Relaxed structures from a DFT study of interstitial H near the interface of Si3N4 on Si(111)

They can include metastable forms and reference structures, such as a clean host or a free molecule. Learned potentials proposed many of the starting structures, and made any amorphous part.

A periodic cell (H26N83Si172, charge +1), relaxed in r2SCAN:
281
Lattice="11.5491 0 0 0 13.3358 0 -0.9832 0.6514 26.3475" pbc="T T T"
Si 7.431 6.512 0.449
Si 1.615 3.393 0.489
Si 11.144 6.689 0.461
Si 3.619 6.93 0.562
Si 11.223 0.314 0.723
Si 5.278 3.603 0.695
Si 1.791 10.188 0.65
Si 5.688 10.214 0.708
Si 3.492 0.191 0.766
Si 9.322 10.241 0.915
Si 9.347 3.39 0.992
Si 7.493 0.186 1.14
Si 1.646 5.693 1.169
Si 11.32 9.006 1.246
Si 7.476 8.859 1.375
Si 3.688 9.104 1.448
Si 5.446 5.763 1.517
Si 1.574 12.4 1.484
Si 5.467 12.412 1.54
Si 3.488 2.387 1.564
Si 7.262 2.48 1.595
Si 9.326 5.67 1.586
Si 11.327 2.414 1.71
Si 9.435 12.422 1.793
Si 1.676 5.692 3.653
Si 11.329 9.015 3.704
Si 7.454 8.982 3.777
Si 3.64 9.054 3.805
Si 3.561 2.389 3.907
Si 7.391 2.419 3.932
Si 5.518 5.743 3.876
Si 9.358 5.714 3.921
Si 1.634 12.396 3.853
Si 5.489 12.411 3.88
Si 11.309 2.382 4.018
Si 9.431 12.391 4.072
Si 1.696 7.905 4.521
Si 3.57 4.62 4.621
Si 11.322 4.63 4.641
Si 9.402 7.951 4.607
Si 7.426 11.249 4.587
Si 3.574 11.272 4.598
Si 1.674 1.256 4.734
Si 5.489 1.288 4.701
Si 9.334 1.304 4.737
Si 7.423 4.624 4.701
Si 5.529 7.949 4.655
Si 11.336 11.208 4.673
Si 1.699 7.904 6.915
Si 3.595 11.271 6.94
Si -0.25 4.606 7.006
Si 3.592 4.597 7.007
Si 7.45 4.61 7.043
Si 5.522 7.938 7.003
Si 9.384 7.937 6.97
Si -0.228 11.265 7.011
Si 7.42 11.273 6.96
Si 1.682 1.267 7.078
Si 5.517 1.286 7.05
Si 9.344 1.279 7.085
Si -0.231 6.824 7.744
Si 1.695 10.137 7.701
Si 9.358 10.169 7.698
Si 1.658 3.506 7.835
Si 5.535 3.51 7.848
Si 3.608 6.803 7.785
Si 7.443 6.833 7.777
Si 5.503 10.166 7.756
Si -0.258 13.506 7.83
Si 3.614 13.466 7.786
Si 9.365 3.493 7.852
Si 7.41 13.485 7.853
Si 1.694 10.167 10.023
Si 9.361 10.166 10.019
Si -0.227 6.809 10.09
Si 7.426 6.811 10.125
Si 5.505 10.136 10.108
Si 3.625 13.454 10.12
Si 1.65 3.51 10.211
Si 5.576 3.513 10.236
Si 9.358 3.469 10.229
Si 3.631 6.77 10.154
Si -0.251 13.543 10.201
Si 7.417 13.476 10.25
Si -0.245 9.067 10.704
Si 3.622 2.355 10.815
Si 3.56 9.008 10.815
Si 7.459 9.044 10.816
Si 9.365 5.727 10.862
Si 1.693 12.379 10.862
Si 9.381 12.352 10.871
Si 1.685 5.747 10.994
Si 5.481 12.311 11.02
Si -0.271 2.431 11.112
Si 5.554 5.721 11.105
Si 7.45 2.349 11.151
Si -0.267 9.092 12.991
Si 3.546 2.404 13.108
Si 3.482 9.018 13.128
Si 7.421 9.016 13.133
Si 9.383 5.804 13.18
Si 9.392 12.351 13.192
Si 1.67 12.454 13.197
Si 1.761 5.824 13.381
Si 5.415 11.963 13.404
Si -0.291 2.573 13.549
Si 7.535 2.389 13.634
Si 5.593 5.734 13.557
Si 9.396 8.032 13.871
Si -0.195 11.257 13.891
H 5.639 13.453 13.899
Si 1.657 1.351 14.044
Si 5.439 8.083 14.004
Si 7.523 11.162 14.016
Si 3.612 4.522 14.095
Si 1.523 8.069 14.077
Si -0.243 5.032 14.216
Si 3.337 11.086 14.175
Si 9.551 1.063 14.303
Si 5.336 1.602 14.409
Si 7.656 4.712 14.355
H 7.623 10.999 15.496
N 9.688 8.215 15.589
N 5.398 8.715 15.615
N 0.152 11.226 15.627
N 1.948 1.431 15.75
N 3.479 3.906 15.694
H 7.272 2.081 15.814
N -0.527 5.87 15.827
N 1.04 8.433 15.798
N 2.998 10.449 15.814
N 9.851 13.586 15.856
N 8.111 4.83 16.048
H 9.36 9.099 15.968
N 4.793 1.34 16.059
H 6.164 8.391 16.204
Si 3.293 2.276 16.33
Si -0.417 7.616 16.323
Si 1.325 10.106 16.332
H 1.518 0.768 16.404
Si 4.309 9.573 16.631
H -0.291 3.171 16.679
Si 9.741 5.01 16.655
Si -0.581 12.398 16.665
N 7.202 2.246 16.816
N 10.28 3.38 16.847
N 7.041 13.02 17.243
Si 8.768 13.365 17.2
Si 7.121 3.946 17.258
Si 4.015 4.414 17.279
Si 5.963 1.178 17.381
N 5.63 4.593 17.469
H 3.234 7.629 17.513
H 8.201 7.843 17.535
H 3.511 12.416 17.557
H 1.998 5.459 17.671
N 5.22 10.584 17.666
N 9.669 11.907 17.659
N 0.648 13.065 17.732
N 3.666 8.508 17.791
N 3.232 2.897 17.901
N 2.939 5.554 18.038
N 10.847 8.162 18.046
N 0.995 10.408 18.024
Si 6.614 11.512 18.028
H 0.29 0.552 18.214
N 9.61 5.805 18.177
Si 9.649 2.716 18.289
N 9.396 1.04 18.434
Si 9.289 7.428 18.413
N 7.851 10.365 18.523
N 3.221 12.168 18.498
N 8.176 3.62 18.642
Si 1.557 11.946 18.712
H 10.114 5.373 18.944
N 5.133 1.449 19
Si 0.092 9.343 19.044
Si 9.246 11.215 19.137
H 0.164 3.514 19.162
Si 4.457 11.168 19.174
Si 4.442 8.385 19.304
N -0.593 2.898 19.433
N 6.135 8.12 19.364
H 7.34 1.068 19.53
Si 3.753 2.567 19.457
N 5.89 12.083 19.466
Si 7.348 9.26 19.677
Si 3.077 5.587 19.753
Si 8.7 0.669 19.945
H 1.646 1.699 19.916
N 8.484 7.782 19.997
N 10.348 10.16 20.004
Si 7.794 4.189 20.175
N 3.715 7.13 20.154
Si 5.587 13.597 20.161
N 4.064 4.167 20.267
N 6.602 5.422 20.274
N 4.135 9.825 20.259
N 8.597 12.331 20.309
N 1.19 9.008 20.354
N 1.508 11.976 20.441
N 2.438 1.981 20.489
N 1.524 6.115 20.532
Si 6.831 7.019 20.469
Si 2.206 7.694 20.834
H 9.085 7.886 20.823
N 9.289 4.53 20.932
Si 10.38 3.163 21.01
N 9.172 1.821 21.152
N 6.775 3.248 21.229
Si 5.507 4.42 21.22
N 7.206 9.942 21.213
N 4.374 12.966 21.252
Si 1.367 10.497 21.373
N 6.57 0.666 21.558
Si 2.773 12.521 21.617
Si 7.748 11.553 21.714
N 0.346 3.918 21.785
Si 10.218 10.109 21.786
Si 0.669 5.58 21.906
Si 7.612 1.969 21.969
Si 3.775 9.656 22.035
N 6.532 7.362 22.139
Si 2.068 1.966 22.204
N 2.749 10.945 22.334
N 2.735 8.268 22.377
Si 9.43 5.048 22.522
N -0.836 6.215 22.521
Si 6.609 8.982 22.547
N 0.155 10.446 22.517
N 9.127 11.178 22.601
Si 5.492 13.147 22.563
N 9.613 8.706 22.757
N 2.425 13.682 22.764
N 5.184 4.998 22.862
N 6.536 11.903 23.001
H 2.612 5.493 23.107
N 5.085 9.559 23.064
N 0.593 1.92 23.184
N 3.33 2.702 23.238
N 8.054 5.514 23.315
N 1.692 5.895 23.285
N 9.953 3.62 23.395
Si 6.456 6.12 23.386
Si 0.103 3.528 23.488
N 7.814 1.91 23.663
Si 10.489 7.485 23.65
Si 1.981 7.555 23.776
Si 8.912 9.933 23.794
Si 3.299 1.083 24.022
Si 4.389 3.861 23.993
N 4.964 13.918 24.003
N 0.431 8.218 24.134
N 7.294 9.544 24.081
Si 5.95 10.666 24.069
Si 0.204 9.957 24.177
Si 6.357 1.536 24.555
Si 9.125 2.675 24.58
Si 0.585 1.707 24.893
N 5.605 2.998 24.862
N 10.184 10.185 24.905
Si 8.354 5.709 24.998
H 3.918 7.982 24.964
H 2.051 11.195 24.968
N 6.73 6.457 25.148
N 9.683 6.881 25.124
N 0.636 3.489 25.159
H 6.29 3.674 25.198
N 2.974 7.669 25.169
H 4.947 12.268 25.215
N 10.349 1.47 25.344
H 3.336 5.556 25.316
N 1.149 10.843 25.263
H 10.146 11.12 25.294
N 2.164 0.996 25.376
N 3.864 4.694 25.384
N 5.058 11.265 25.372
N 8.543 4.042 25.589
H 7.667 13.328 25.589
H 8.143 11.289 25.828
N 7.069 0.766 25.854

A periodic cell (H26N83Si172, net moment 1 μB), relaxed in r2SCAN:
281
Lattice="11.5491 0 0 0 13.3358 0 -0.9832 0.6514 26.3475" pbc="T T T"
Si 7.424 6.513 0.45
Si 1.611 3.395 0.488
Si 11.138 6.691 0.462
Si 3.617 6.934 0.557
Si 11.22 0.314 0.734
Si 5.271 3.605 0.706
Si 1.785 10.188 0.661
Si 5.681 10.21 0.719
Si 3.487 0.19 0.775
Si 9.316 10.24 0.92
Si 9.34 3.392 1.002
Si 1.643 5.702 1.149
Si 7.489 0.187 1.152
Si 11.313 9.006 1.26
Si 7.471 8.853 1.377
Si 5.44 5.769 1.521
Si 3.681 9.103 1.457
Si 1.57 12.4 1.497
Si 5.462 12.41 1.545
Si 3.48 2.388 1.569
Si 7.255 2.482 1.605
Si 9.319 5.674 1.588
Si 11.323 2.417 1.713
Si 9.432 12.42 1.8
Si 1.669 5.712 3.615
Si 11.323 9.024 3.714
Si 7.45 8.978 3.774
Si 3.635 9.06 3.814
Si 3.552 2.399 3.908
Si 7.384 2.428 3.94
Si 9.355 5.724 3.921
Si 5.508 5.757 3.878
Si 1.629 12.403 3.866
Si 5.483 12.414 3.881
Si 11.307 2.392 4.018
Si 9.426 12.393 4.077
Si 1.689 7.912 4.527
Si 3.546 4.64 4.591
Si 11.335 4.649 4.611
Si 9.399 7.958 4.617
Si 7.42 11.238 4.569
Si 3.57 11.278 4.609
Si 1.668 1.265 4.742
Si 5.479 1.293 4.698
Si 9.332 1.31 4.734
Si 7.417 4.639 4.697
Si 5.524 7.961 4.671
Si 11.331 11.216 4.686
Si 1.692 7.919 6.925
Si 7.41 11.255 6.93
Si 5.506 1.293 7.042
Si -0.227 4.633 6.964
Si 3.559 4.623 6.96
Si 7.442 4.629 7.035
Si 9.382 7.948 6.982
Si 5.513 7.957 7.024
Si -0.234 11.275 7.024
Si 3.591 11.28 6.952
Si 1.676 1.278 7.085
Si 9.34 1.289 7.078
Si 1.69 10.15 7.716
Si 9.35 10.18 7.71
Si 1.655 3.519 7.837
Si 5.492 3.542 7.773
Si 9.394 3.526 7.782
Si -0.233 6.832 7.755
Si 3.598 6.812 7.791
Si 7.438 6.849 7.784
Si 5.498 10.186 7.791
Si -0.265 13.517 7.832
Si 3.607 13.475 7.792
Si 7.404 13.463 7.797
Si 1.692 10.18 10.04
Si 9.352 10.185 10.037
Si 9.41 3.516 10.127
Si 5.503 3.557 10.125
Si -0.231 6.817 10.108
Si 7.42 6.834 10.133
Si 3.628 13.463 10.126
Si 1.647 3.518 10.224
Si 3.627 6.785 10.165
Si 5.5 10.19 10.157
Si 7.399 13.431 10.16
Si -0.255 13.551 10.204
Si 7.439 2.377 10.603
Si -0.25 9.078 10.715
Si 3.615 2.355 10.832
Si 3.561 9.024 10.833
Si 7.448 9.067 10.839
Si 9.353 5.739 10.874
Si 1.692 12.395 10.879
Si 9.374 12.376 10.886
Si 1.685 5.752 11.015
Si -0.284 2.438 11.108
Si 5.555 5.724 11.097
Si 5.473 12.366 11.103
H 7.487 2.221 12.424
Si -0.276 9.07 13.005
Si 3.641 2.337 13.137
Si 3.48 9.031 13.147
Si 9.35 5.772 13.204
Si 7.405 9.069 13.159
Si 1.674 12.447 13.219
Si 9.375 12.356 13.215
Si 1.781 5.791 13.408
Si -0.3 2.565 13.55
Si 5.408 12.292 13.548
Si 5.604 5.718 13.553
Si 9.366 8.026 13.877
Si -0.201 11.248 13.894
Si 1.674 1.369 14.024
Si 7.496 2.245 14.019
Si 5.44 8.078 14.001
Si 7.458 11.233 14.027
Si 3.657 4.466 14.095
Si 1.533 8.051 14.08
Si -0.249 5.026 14.216
Si 3.389 11.108 14.171
Si 9.56 1.052 14.366
Si 5.305 1.152 14.404
Si 7.632 4.658 14.416
H 7.633 11.037 15.501
N 9.683 8.216 15.595
N 5.387 8.674 15.629
N 0.159 11.208 15.635
N 1.928 1.487 15.742
N 3.571 3.865 15.703
N -0.541 5.868 15.833
N 1.044 8.422 15.806
N 3.01 10.447 15.817
H 6.633 2.421 15.872
N 9.898 13.56 15.892
H 9.359 9.104 15.969
N 4.726 1.157 16.121
N 8.07 4.886 16.108
H 6.123 8.303 16.228
Si 3.334 2.237 16.335
Si -0.421 7.615 16.321
Si 1.342 10.096 16.33
H 1.529 0.783 16.368
H -0.344 3.151 16.636
Si 4.314 9.567 16.629
Si 9.716 5.023 16.664
Si -0.554 12.376 16.683
N 6.991 2.363 16.828
N 10.239 3.385 16.838
Si 8.791 13.333 17.209
Si 7.061 4.03 17.333
Si 4.017 4.421 17.295
N 7.059 13.034 17.28
Si 5.915 1.154 17.419
H 3.222 7.635 17.514
H 8.195 7.816 17.548
N 5.601 4.752 17.56
H 3.528 12.443 17.59
H 1.942 5.384 17.699
N 5.233 10.573 17.673
N 9.694 11.897 17.691
N 0.672 13.051 17.745
N 3.666 8.506 17.797
N 3.269 2.884 17.907
N 2.886 5.527 18.043
N 1.004 10.399 18.032
Si 6.621 11.513 18.038
N 10.844 8.161 18.054
H 0.338 0.561 18.2
N 9.624 5.798 18.201
Si 9.625 2.729 18.287
N 9.355 1.058 18.425
Si 9.29 7.421 18.425
N 7.856 10.363 18.539
N 3.233 12.156 18.519
N 8.156 3.622 18.665
Si 1.571 11.931 18.725
H 10.218 5.402 18.921
Si 0.093 9.339 19.048
N 5.11 1.425 19.055
H 0.161 3.495 19.149
Si 4.465 11.148 19.177
Si 9.25 11.208 19.158
Si 4.441 8.369 19.306
N -0.609 2.9 19.426
N 6.134 8.113 19.376
Si 3.75 2.554 19.474
N 5.891 12.07 19.483
H 7.32 1.072 19.559
Si 7.346 9.257 19.688
Si 3.062 5.57 19.752
Si 8.684 0.671 19.946
H 1.649 1.647 19.934
N 8.482 7.779 20.01
N 10.351 10.153 20.021
N 3.708 7.113 20.149
Si 7.788 4.18 20.203
Si 5.577 13.574 20.194
N 4.049 4.156 20.29
N 6.603 5.415 20.309
N 4.135 9.809 20.268
N 8.6 12.332 20.322
N 1.188 8.998 20.363
N 2.428 1.97 20.503
N 1.514 6.107 20.541
Si 6.831 7.014 20.48
N 1.513 11.962 20.456
Si 2.204 7.682 20.835
H 9.083 7.884 20.836
Si 10.376 3.161 21.005
N 9.283 4.522 20.951
N 9.168 1.819 21.156
N 6.763 3.235 21.249
Si 5.496 4.412 21.234
N 7.204 9.941 21.225
N 4.378 12.937 21.29
Si 1.366 10.483 21.383
N 6.573 0.646 21.584
Si 2.773 12.5 21.638
Si 7.747 11.554 21.727
N 0.334 3.911 21.79
Si 10.217 10.103 21.797
Si 0.662 5.572 21.915
Si 7.608 1.959 21.982
Si 3.776 9.643 22.04
N 6.529 7.359 22.15
Si 2.065 1.95 22.216
N 2.739 8.251 22.378
N 2.745 10.924 22.352
Si 9.426 5.04 22.538
N -0.841 6.208 22.532
N 0.153 10.439 22.528
Si 6.609 8.978 22.557
N 9.127 11.172 22.612
Si 5.495 13.133 22.593
N 9.611 8.7 22.765
N 2.422 13.668 22.78
N 5.175 4.995 22.875
N 6.542 11.892 23.029
H 2.609 5.486 23.107
N 5.085 9.552 23.075
N 0.589 1.91 23.191
N 3.327 2.69 23.249
N 8.048 5.507 23.324
N 1.689 5.884 23.293
N 9.951 3.619 23.418
Si 6.45 6.115 23.393
Si 0.098 3.518 23.493
N 7.814 1.905 23.676
Si 10.486 7.48 23.657
Si 1.981 7.546 23.777
Si 8.91 9.926 23.804
Si 3.297 1.074 24.036
Si 4.383 3.856 24.004
N 4.962 13.911 24.026
N 0.431 8.21 24.139
N 7.293 9.532 24.094
Si 5.949 10.653 24.085
Si 0.203 9.949 24.186
Si 6.357 1.536 24.568
Si 9.121 2.673 24.595
Si 0.582 1.702 24.901
N 5.603 2.996 24.87
N 10.183 10.174 24.913
Si 8.346 5.707 25.007
H 3.92 7.985 24.957
H 2.05 11.184 24.98
N 9.674 6.882 25.128
N 0.638 3.482 25.161
H 6.285 3.675 25.206
N 6.722 6.454 25.153
N 2.976 7.672 25.166
H 4.946 12.259 25.224
H 3.328 5.55 25.323
N 1.144 10.838 25.273
H 10.145 11.106 25.309
N 2.158 0.99 25.386
N 10.346 1.467 25.354
N 3.857 4.688 25.393
N 5.051 11.255 25.381
N 8.533 4.041 25.6
H 7.671 13.334 25.602
H 8.142 11.286 25.83
N 7.072 0.77 25.867

A periodic cell (H26N83Si172, charge -1), relaxed in r2SCAN:
281
Lattice="11.5491 0 0 0 13.3358 0 -0.9832 0.6514 26.3475" pbc="T T T"
Si 1.615 3.393 0.494
Si 7.429 6.513 0.453
Si 11.143 6.688 0.465
Si 3.618 6.929 0.561
Si 11.225 0.314 0.735
Si 5.276 3.604 0.705
Si 1.788 10.187 0.659
Si 5.687 10.212 0.716
Si 3.494 0.191 0.776
Si 9.322 10.243 0.926
Si 9.344 3.39 1.001
Si 7.494 0.188 1.149
Si 1.646 5.695 1.171
Si 11.319 9.004 1.269
Si 7.475 8.859 1.388
Si 5.444 5.767 1.525
Si 3.686 9.102 1.457
Si 1.576 12.4 1.498
Si 3.486 2.388 1.576
Si 7.261 2.481 1.611
Si 9.324 5.671 1.592
Si 5.468 12.411 1.55
Si 11.326 2.416 1.721
Si 9.435 12.424 1.809
Si 1.68 5.7 3.654
Si 11.329 9.021 3.723
Si 7.453 8.986 3.792
Si 3.642 9.061 3.817
Si 3.56 2.397 3.918
Si 7.387 2.427 3.948
Si 9.358 5.718 3.93
Si 5.515 5.754 3.885
Si 1.634 12.402 3.87
Si 5.49 12.418 3.892
Si 11.309 2.388 4.03
Si 9.429 12.398 4.088
Si 1.698 7.91 4.537
Si 3.568 4.631 4.632
Si 11.332 4.64 4.645
Si 9.402 7.954 4.622
Si 3.576 11.278 4.616
Si 7.425 11.251 4.604
Si 5.485 1.295 4.719
Si 7.419 4.635 4.714
Si 5.528 7.959 4.679
Si 11.335 11.216 4.693
Si 1.673 1.264 4.753
Si 9.332 1.313 4.759
Si 1.703 7.912 6.934
Si -0.235 4.615 7.007
Si 3.606 4.6 7.015
Si 9.385 7.943 6.986
Si 5.522 7.957 7.032
Si -0.23 11.276 7.032
Si 3.596 11.282 6.961
Si 7.418 11.281 6.977
Si 1.684 1.278 7.098
Si 5.514 1.304 7.066
Si 9.338 1.294 7.108
Si 7.436 4.619 7.054
Si 1.695 10.148 7.721
Si 9.357 10.174 7.716
Si 9.372 3.526 7.841
Si -0.227 6.829 7.76
Si 3.611 6.806 7.804
Si 7.443 6.842 7.796
Si 5.502 10.187 7.802
Si 3.616 13.476 7.809
Si 1.672 3.519 7.853
Si 5.534 3.519 7.896
Si -0.261 13.519 7.851
Si 7.4 13.489 7.866
Si 1.702 10.19 10.046
Si 9.364 10.165 10.039
Si -0.207 6.826 10.11
Si 7.415 6.83 10.145
Si 3.63 13.481 10.143
Si 1.676 3.505 10.232
Si 9.394 3.534 10.201
Si 3.646 6.765 10.176
Si 5.49 10.18 10.168
Si 7.391 13.433 10.25
Si -0.269 13.56 10.222
Si 5.698 3.436 10.273
Si -0.233 9.077 10.709
Si 3.669 2.385 10.812
Si 3.56 9.007 10.83
Si 7.446 9.063 10.834
Si 9.372 5.769 10.863
Si 9.368 12.346 10.885
Si 1.689 12.41 10.873
Si 1.7 5.74 11.003
Si -0.271 2.46 11.103
Si 5.564 5.676 11.087
Si 5.458 12.349 11.11
Si 7.738 2.202 11.282
H 9.086 1.489 11.837
Si -0.277 9.077 12.998
Si 3.603 2.344 13.113
Si 3.476 9.045 13.144
Si 9.35 5.793 13.187
Si 7.394 9.073 13.154
Si 9.369 12.339 13.21
Si 1.664 12.453 13.211
Si 1.777 5.799 13.394
Si -0.309 2.565 13.535
Si 5.592 5.728 13.537
Si 5.402 12.321 13.553
Si 7.43 2.309 13.688
Si 9.363 8.037 13.868
Si -0.209 11.25 13.885
Si 1.656 1.373 14.018
Si 5.429 8.079 13.992
Si 7.446 11.234 14.026
Si 3.644 4.47 14.081
Si 1.53 8.057 14.068
Si -0.252 5.024 14.194
Si 3.387 11.125 14.165
Si 9.51 1.067 14.285
Si 5.306 1.218 14.347
Si 7.619 4.65 14.349
H 7.622 11.028 15.499
N 9.68 8.223 15.589
N 5.38 8.683 15.621
N 0.148 11.218 15.628
N 1.937 1.461 15.734
N 3.531 3.874 15.692
H 7.091 2.152 15.804
N -0.544 5.87 15.818
N 1.04 8.427 15.799
N 3.001 10.454 15.813
N 9.859 13.586 15.858
N 8.083 4.824 16.05
H 9.377 9.122 15.954
N 4.758 1.216 16.085
H 6.128 8.33 16.214
Si 3.329 2.238 16.313
Si -0.423 7.613 16.305
Si 1.33 10.105 16.318
H 1.535 0.765 16.365
H -0.32 3.154 16.63
Si 9.716 5.011 16.632
Si 4.303 9.569 16.619
Si -0.581 12.4 16.652
N 7.14 2.256 16.82
N 10.266 3.386 16.843
Si 8.772 13.358 17.189
Si 7.096 3.948 17.267
Si 4.02 4.393 17.275
N 7.048 13.013 17.264
Si 5.936 1.151 17.374
N 5.622 4.625 17.526
H 3.223 7.633 17.507
H 8.186 7.845 17.536
H 3.52 12.438 17.577
H 1.984 5.423 17.671
N 5.224 10.569 17.67
N 9.677 11.905 17.665
N 0.654 13.052 17.73
N 3.66 8.507 17.791
N 3.246 2.873 17.895
N 2.924 5.527 18.036
N 10.842 8.156 18.046
N 1.002 10.398 18.024
Si 6.617 11.504 18.027
H 0.325 0.562 18.19
N 9.592 5.801 18.165
Si 9.639 2.716 18.276
N 9.385 1.042 18.429
Si 9.282 7.426 18.399
N 7.854 10.36 18.529
N 3.224 12.161 18.509
N 8.17 3.613 18.645
Si 1.559 11.936 18.707
H 10.163 5.393 18.896
N 5.129 1.433 19.022
Si 0.091 9.337 19.036
H 0.159 3.509 19.142
Si 9.249 11.213 19.134
Si 4.458 11.153 19.167
Si 4.439 8.374 19.297
N -0.597 2.897 19.422
N 6.132 8.114 19.37
H 7.335 1.068 19.545
Si 3.757 2.549 19.452
N 5.89 12.066 19.477
Si 3.074 5.571 19.744
Si 7.348 9.254 19.677
Si 8.698 0.667 19.938
H 1.632 1.72 19.92
N 8.481 7.776 19.995
N 10.349 10.156 20.007
N 3.711 7.117 20.147
Si 7.791 4.18 20.174
Si 5.586 13.582 20.169
N 4.058 4.154 20.277
N 6.604 5.415 20.29
N 4.132 9.812 20.261
N 8.6 12.328 20.311
N 1.185 8.997 20.357
N 1.51 11.966 20.443
N 2.435 1.967 20.495
N 1.521 6.105 20.534
Si 6.833 7.013 20.469
Si 2.204 7.684 20.828
H 9.087 7.878 20.817
N 9.284 4.521 20.939
Si 10.378 3.159 20.995
N 9.176 1.814 21.154
N 6.774 3.238 21.235
Si 5.503 4.41 21.221
N 7.205 9.936 21.215
N 4.376 12.956 21.269
Si 1.365 10.488 21.371
N 6.574 0.652 21.57
Si 2.773 12.509 21.619
Si 7.745 11.552 21.711
N 0.337 3.911 21.787
Si 10.216 10.105 21.784
Si 0.665 5.572 21.906
Si 7.615 1.96 21.97
Si 3.774 9.646 22.031
N 6.532 7.356 22.142
Si 2.071 1.951 22.207
N 2.746 10.932 22.337
N 2.737 8.255 22.373
Si 9.428 5.038 22.527
N -0.839 6.208 22.523
Si 6.607 8.976 22.547
N 0.153 10.441 22.518
N 9.124 11.172 22.601
Si 5.494 13.138 22.574
N 9.612 8.7 22.757
N 2.425 13.669 22.773
N 5.183 4.991 22.866
N 6.537 11.893 23.01
H 2.61 5.486 23.105
N 5.083 9.552 23.066
N 0.597 1.913 23.19
N 3.333 2.691 23.244
N 8.054 5.508 23.321
N 1.689 5.886 23.286
N 9.954 3.62 23.413
Si 6.455 6.114 23.387
Si 0.101 3.521 23.49
N 7.817 1.906 23.667
Si 10.487 7.479 23.651
Si 1.981 7.548 23.773
Si 8.91 9.926 23.793
Si 3.3 1.074 24.029
Si 4.389 3.855 23.998
N 4.966 13.911 24.014
N 0.431 8.213 24.131
N 7.292 9.534 24.083
Si 5.949 10.657 24.073
Si 0.201 9.952 24.177
Si 6.361 1.533 24.56
Si 9.124 2.673 24.59
Si 0.588 1.706 24.901
N 5.606 2.993 24.865
N 10.181 10.173 24.903
Si 8.352 5.706 25.005
H 3.918 7.976 24.96
H 2.044 11.19 24.973
N 6.727 6.454 25.15
N 9.681 6.88 25.126
N 0.64 3.486 25.162
H 6.286 3.669 25.209
N 2.972 7.668 25.166
H 4.955 12.261 25.221
H 3.337 5.551 25.32
N 1.141 10.84 25.267
H 10.141 11.098 25.313
N 2.166 0.993 25.384
N 10.35 1.468 25.352
N 3.865 4.689 25.389
N 5.059 11.257 25.376
N 8.536 4.039 25.597
H 7.684 13.341 25.601
H 8.148 11.289 25.836
N 7.074 0.771 25.862
